Calculated properties

When the gas-phase dissociation MgCl(NHMe) → MgCl + NHMe is calculated with CCSD(T)//ωB97X-D3(BJ) (remark: not checked against measurements), the bond dissociation energy at 0 K is 3.21 eV. We ran r2SCAN meta-GGA on an added Na atom in a-Y2O3 (charge q = +1, E_F − E_VBM = E_g/2, mean of the per-cell minimum-energy sites) (remark: not checked against measurements; a learned potential made the glass; the glass settled further in some cells) and found that its solution energy (against bulk Na) is -1.28 eV and its solution energy (against a free Na atom) is -2.35 eV. We ran B3LYP-D4/C-PCM on the first transition state in the aqueous cleavage of the Si-O bond of Si(OH)2F-OSi(OH)3 (a cluster model of SiO2) by HF with H3PO4 (3 further explicit waters, etchant at 1 mol/L, its parts already together, associative path; at this point: Si-F forms and H transfer) and found that its Si-O distance (bond to the leaving group) is 1.623 Å, its magnitude of the imaginary frequency is 226 cm-1, its Si-F distance (forming bond) is 2.223 Å and its angle between the forming bond and the bond to the leaving group is 84 degrees. We ran RPBE on a Si dangling bond (three O back bonds) near the SiO2/Si(001) interface (model 2) (2.6 Å into the amorphous SiO2 from interface 1, total charge 0, reaction: Si-H + H2O → Si-OH + H2) (remark: one path at one site in one model; the products have a lower arrangement; not checked against measurements) and found that its reverse barrier is 2.55 eV and its reaction energy (final less initial state) is -0.39 eV. We ran transition-state theory on r²SCAN+rVV10 on bis(ethylbenzene)molybdenum adsorbed on Si(100)-(2×1), with one H on each dimer atom (1.18 nm² cell, gas at 10 Pa) (remark: not checked against measurements; a structure isn't fully relaxed; an electron probably moves on adsorption; crowded by its periodic images) and found that its log10 of the equilibrium fractional coverage by the intact molecule, ignoring reactions (250 °C) is -7.7. When a C atom (bonded to 3 H and Al; one of 3 alike) of intact adsorbed AlMe3 on α-quartz SiO2(0001) surface at a geminal hydroxyl coverage of 9.7 nm⁻² (θ = 0.70 nm⁻²) is calculated with r²SCAN ΔSCF on r²SCAN+rVV10 geometries (remark: not checked against measurements), the core-level C 1s binding-energy shift (relative to C bonded to 3 H and Al in gaseous AlMe3) is -1.16 eV, the initial-state part of the C 1s shift (relative to C bonded to 3 H and Al in gaseous AlMe3) is -0.34 eV and the final-state (screening) part of the C 1s shift (relative to C bonded to 3 H and Al in gaseous AlMe3) is -0.82 eV. We ran harmonic transition-state theory on RPBE//rev-vdW-DF2 on surface decomposition of SiH3Cl* to SiH3* + Cl* on the Si termination of TiSi2(111) in the C54 phase (remark: a pose with a barely broken bond is lower; the reactant is unbound in this method, so this means little) and found that its log10 of the forward rate constant in s⁻¹ (200 °C) is 6.1, its log10 of the forward rate constant in s⁻¹ (300 °C) is 6.9 and its log10 of the forward rate constant in s⁻¹ (400 °C) is 7.5. When a silicon-on-hafnium substitution neighboring an oxygen interstitial in m-HfO2 (charge -2, at a 3-fold site of O, C1 symmetry, local vibrational mode: the 3rd highest of 3) is calculated with r2SCAN meta-GGA (remark: its lab check passed, but had no case like this; may lie within the host's longitudinal optical band), the harmonic wavenumber is 843 cm-1 and the harmonic wavenumber (³⁰Si in place of ²⁸Si at the defect's Si) is 837 cm-1. When an O atom (bonded to 1 Ga and 3 Zn; 3.64 Å from the defect) at an O vacancy (charge 0; the missing O was bonded to 1 Ga and 2 Zn; nearest metals Zn at 1.7 Å, Ga at 1.9 Å, Zn at 2.5 Å, Zn at 3.3 Å and Ga at 3.8 Å) in low-density a-InGaZnO4 model with ρ = 5.53 g·cm⁻³ is calculated with r2SCAN meta-GGA (remark: not checked against measurements; a learned potential made the glass; it may ionize in a larger cell; with the core hole its sign may differ), the initial-state O 1s binding-energy shift (relative to its element's mean in the defect-free film) is 0.42 eV and the initial-state O 1s binding-energy shift (relative to the same atom without the defect) is -0.08 eV. We ran harmonic transition-state theory on optB88-vdW//rev-vdW-DF2 on the splitting of surface-bound C2H5 into surface-bound C2H4 and H on the Al/Ni-terminated (110) face of NiAl already carrying 4.3 CN adsorbates per square nanometer (supercell area of 0.94 nm²) (remark: the same calculation in rev-vdW-DF2 missed its lab check on clean surfaces' barriers; the search may have missed a lower arrangement of the layer) and found that its log10 of the forward rate constant in s⁻¹ (200 °C) is 4.9, its log10 of the forward rate constant in s⁻¹ (300 °C) is 6.3, its log10 of the forward rate constant in s⁻¹ (400 °C) is 7.2 and its log10 of the backward rate constant in s⁻¹ (300 °C, per site at unit coverages) is 7.5. When the Ir (fcc)/NbSi2 (C40) interface in the (111)/(0001) orientation (stacking listed from the bottom, 3:1 coincidence supercell, up to 0.9% strain, close-packed rows aligned) is calculated with PBEsol + spin-orbit coupling + Landauer transport (remark: the same calculation in r2SCAN missed its lab check on sharp joins of pure metals; an idealized interface), the specific resistance is 2.27 fΩ m², the mean electron reflection probability (incident from the lower Ir) is 85.8 %, the mean electron reflection probability (incident from the upper NbSi2) is 29.4 % and the Landauer conductance per area is 0.2534 ×10¹⁵ S/m². We ran r²SCAN+rVV10 on the band of the antisymmetric N-H stretch of hydrogen-bonded NH2 bonded to two Si (one mode per cell) at the reacting site after the step N-MoF5* + NH3 → N-MoF4(NH2)* + HF (earlier: MoF6 binds at N-H and loses F as HF; one surface proton had also moved) on β-Si3N4(0001) with 6.0 NH2 and 6.0 NH per nm² (1.5 nm² cell) (remark: the product may have lower forms) and found that its mean length of the stretching bonds is 1.038 Å, its Cartesian force constant between the bond's two atoms (along the bond) is 31.4 eV/Å² and its hydrogen-bond length from H to N is 1.87 Å. When the reaction La* + 3 Cl* + Hacac(g) → La vacancy + LaCl2(acac)(g) + HCl(g) at a top La atom (originally bonded to 8 Cl) on LaCl3(10-10) (1.96 nm² cell) is calculated with ωB97M-V//r²SCAN+rVV10 (remark: r2SCAN+rVV10 missed its lab check on which materials etch), the overall reaction energy per atom removed is 4.70 eV. When interstitial hydrogen in wurtzite ZnO (q = +1, defect density 1×10²⁰ cm⁻³, without phonon-carrier scattering) is calculated with HSE06 (partly with r²SCAN force constants) + T-matrix and Boltzmann transport (remark: the same calculation in r2SCAN missed its lab check on dopants that give free carriers; the defect's scattering is probably a little low; rough, as an atom is too loosely held to be harmonic), the mean phonon-defect scattering rate from the force-constant change alone (1.5 THz) is 55 ns⁻¹, the mean phonon-defect scattering rate from the force-constant change alone (2 THz) is 130 ns⁻¹, the mean phonon-defect scattering rate from the force-constant change alone (3 THz) is 59 ns⁻¹ and the mean phonon-defect scattering rate from the force-constant change alone (4 THz) is 56 ns⁻¹. We ran rev-vdW-DF2 on the loss of one H atom from adsorbed BHF to the Rh(211) surface, leaving BF* and H* (remark: the saddle is mainly another motion than the bond's breaking) and found that its B-H distance in the transition state (breaking bond) is 1.23 Å, its magnitude of the transition state's imaginary frequency (rigid slab) is 166 cm-1, its net Bader charge on the adsorbate in the transition state is 0.05 e and its zero-point correction to the forward barrier is -0.02 eV. We ran LDA on r²SCAN+rVV10 geometries on the 10-cation-layer free-standing (0001) slab of hexagonal wurtzite GaN (P63mc) (bare surfaces) (remark: not checked against measurements; the relaxation didn't fully converge; unsure, as the film's gap is nearly or fully closed in r2SCAN+rVV10) and found that its vacuum level at the polarization's positive face minus that at its negative face is -2.18 eV.